Simulation summary

TiPd2 in I4/mmm, -1.5% uniaxial deformation along [100] by WC → mean density of states in a window of roughly ±0.2 eV centred on E_F 0.674 states/eV per atom, mean Fermi speed 3.322 10⁵ m/s
Mn2Ir in C2/m by PBEsol → mean density of states in a window of roughly ±0.2 eV centred on E_F 0.996 states/eV per atom